DFT results

the reaction of RhH(PF3)4(g) with 1/3 CH3CH2I(g) to give Rh(s), 4 PF3(g), 1/6 I2(g) and 2/3 CH4(g) was studied in ωB97M-V with measured sublimation enthalpies (remark: this method missed its lab check), where its Δ_rH(298 K) equals 1.10 eV.
Within PBE0-D3(BJ)//ωB97X-D3(BJ), gaseous Se(CF3)2 (name: bis(trifluoromethyl)selenium) (remark: not checked against measurements) is found to have an AIE of 9.97 eV, an electron affinity (adiabatic) of 0.82 eV and an anion VDE of 2.76 eV.
an antipolar Pbca Hf0.5Zr0.5O2 (001) slab in vacuum (6 cation layers) (bare slab biaxially strained by +3%, Hf and Zr on alternating cation planes, indices based on a 10.0 × 5.2 × 5.1 Å unit cell) was studied in one-shot HSE06 on r2SCAN+rVV10 orbitals and geometries (remark: not checked against measurements; the k-mesh can miss a band edge), where its E_vac − E_CBM(bulk) averaged over both faces equals 3.45 eV.
Within r2SCAN+rVV10, a 3-atom Ag cluster on bare NiSi(010), in the setting Pnma, whose b is the shortest axis (putative ground state, reactive adsorption included) (remark: it reacts with the surface, and a lower structure may well be missing; the thin slab distorts; the surface is metastable, as it has a lower form) is found to have a minimum Ag–Ag distance within the cluster of 2.93 angstrom, a closest contact with a surface Si atom of 2.46 angstrom, a net Bader charge of the cluster of -0.12 e, a m_s of the cluster (Hirshfeld, net) of 0.0 μB and a cluster adhesion energy referenced to the unrelaxed gas-phase cluster in its supported shape (positive means bound) of 7.25 eV.
Within HSE06 on r2SCAN geometries, an O atom (bonded to 1 In, 1 Ga and 2 Zn; 3.86 Å from the defect) at interstitial H (charge +1; as a hydroxyl; nearest metals Zn at 2.2 Å, In at 2.6 Å, Ga at 2.7 Å, In at 2.8 Å and Ga at 2.9 Å) in InGaZnO4 with an amorphous structure (remark: such values missed their lab check; a learned potential made the glass) is found to have a ¹⁷O QCC (C_Q) of -2.23 MHz.
4-atom Al cluster on the unpassivated (001) surface of β-Mo2N-type tetragonal W2N (adsorption only, no surface reaction) was studied in PBEsol (remark: the same calculation in r2SCAN+rVV10 missed its lab check; the surface is metastable, as it has a lower form), where its energy of the heaped or upright form less the flat-lying form equals 1.58 eV.
Off-center Cl on Ta's site in Ta (tantalum) [Im-3m] was studied in r²SCAN (remark: not checked against measurements), where its site energy of Cl relative to its most favourable site, E_f − E_f,min equals 0.16 eV.
Within DD-PBE0 on HSE06 geometries, O-site N adjacent to H in an interstitial position in B4 zinc oxide (charge +1, spin 1/2, about Cs symmetry, nucleus: N with 1 H at 1.03 Å and 3 Zn at 1.98 to 2.30 Å, part of the defect and with the most spin) (remark: the sign means little, as η is near 1) is found to have a ¹⁴N nuclear quadrupole coupling constant of 4.73 MHz.
Within ωB97M-V//ωB97X-D3(BJ), the gas-phase dissociation Ga(NMe2)3⁺ → Ga(NMe2)2⁺ + NMe2 (remark: not checked against measurements) is found to have a reaction energy for dissociation at 0 K of 2.04 eV.
an isolated neutral C–In atom pair (lowest-energy state found, zero impact parameter, as a function of c.m. collision energy) was studied in scalar-relativistic CCSD(T) (remark: not checked against measurements), where its minimum interatomic separation R_min in a collision at 1 eV equals 1.615 angstrom, its minimum interatomic separation R_min in a collision at 3 eV equals 1.518 angstrom, its minimum interatomic separation R_min in a collision at 10 eV equals 1.334 angstrom, its minimum interatomic separation R_min in a collision at 30 eV equals 1.107 angstrom, its minimum interatomic separation R_min in a collision at 100 eV equals 0.842 angstrom and its minimum interatomic separation R_min in a collision at 300 eV equals 0.630 angstrom.
Within r2SCAN-D4/SMD//B3LYP-D4 with no outer waters and a literature proton hydration energy, the dissociation step [Sr(OH)(H2O)7]⁺ = [Sr(OH)2(H2O)6] + H⁺ (aqueous) (remark: the same calculation in ωB97M-V/SMD missed its lab check; the method's mean absolute error on like measurements is 4.0 log units) is found to have a negative base-10 logarithm of the acid dissociation constant at 25 °C of 16.9.
HNEtMe adsorbed on hydroxylated monoclinic ZrO2(-111), with 4.5 bridging OH per nm² (intact molecule, surface coverage 0.75 nm^-2) was studied in RPBE-D3//r2SCAN+rVV10 (remark: not checked against measurements), where its adsorption energy (negative if bound) equals -1.23 eV.